DFT results

formula & theory & Ta-Cl distance (reacting bond in the first reactant) [Å] & Ta-Cl Mayer bond order (reacting bond in the first reactant) & Hirshfeld charge on the Ta in the first reactant [e] & H-O distance (reacting bond in the second reactant) [Å] & H-O Mayer bond order (reacting bond in the second reactant) \\
\hline
protonolysis reaction Ta(CH$_3$O)(CH$_3$)$_3$Cl(g) + CH$_3$OH(g) → Ta(CH$_3$O)$_2$(CH$_3$)$_3$(g) + HCl(g) & ωB97X-D3(BJ) & 2.37 & 1.04 & 0.71 & 0.96 & 0.98 \\